A two-dimensional (2D) nanosheet of V2TaHfS8 (#10) (2 layers thick) was studied in rev-vdW-DF2, where its net moment equals 0.20 μB/atom.